First-principles data

Crystal; Symmetry; Functional; Remark; Result
alpha-WB; -; rev-vdW-DF2; not checked against measurements; formation enthalpy at 298 K including harmonic vibrational contributions -0.375 eV/atom
monoclinic Nb6C5; -; r2SCAN+rVV10//rev-vdW-DF2; not checked against measurements; formation enthalpy at 298 K including harmonic vibrational contributions -0.745 eV/atom
ScCl3; R-3; RPBE//rev-vdW-DF2; "not checked against measurements; has imaginary modes"; heat of formation at 298 K from solid scandium and Cl2 gas at 1 bar, with harmonic phonons -2.052 eV/atom
cuprite Cu2O; -; r2SCAN+rVV10//rev-vdW-DF2; not checked against measurements; heat of formation at 298 K from solid copper and O2 gas at 1 bar, with harmonic phonons -0.483 eV/atom
WC-type MoP; -; RPBE//rev-vdW-DF2; not checked against measurements; formation enthalpy at 298 K including harmonic vibrational contributions, with solid Mo and black phosphorus as reference states -0.655 eV/atom
TaCl4; C2/m; r2SCAN+rVV10//rev-vdW-DF2; not checked against measurements; heat of formation at 298 K from solid tantalum and Cl2 gas at 1 bar, with harmonic phonons -1.610 eV/atom
beta1-ZnNi; -; RPBE//rev-vdW-DF2; not checked against measurements; formation enthalpy at 298 K including harmonic vibrational contributions -0.234 eV/atom
Nb3Cl8; P-3m1; optB88-vdW//rev-vdW-DF2; "not checked against measurements; open d shells are described poorly without a U"; heat of formation at 298 K from solid niobium and Cl2 gas at 1 bar, with harmonic phonons -1.550 eV/atom
Ti4P3; I-43d; r2SCAN+rVV10//rev-vdW-DF2; not checked against measurements; formation enthalpy at 298 K including harmonic vibrational contributions, with solid Ti and black phosphorus as reference states -1.282 eV/atom
D023 HfAl3; I4/mmm; r2SCAN+rVV10//rev-vdW-DF2; -; formation enthalpy at 298 K including harmonic vibrational contributions -0.440 eV/atom
NiF3; R-3; optB88-vdW//rev-vdW-DF2; "not checked against measurements; open d shells are described poorly without a U"; heat of formation at 298 K from solid nickel and F2 gas at 1 bar, with harmonic phonons -1.744 eV/atom
BN; P-6m2; rev-vdW-DF2; not checked against measurements; harmonic-phonon reaction enthalpy for formation from α-boron and N2 gas (298 K, 1 bar) -1.294 eV/atom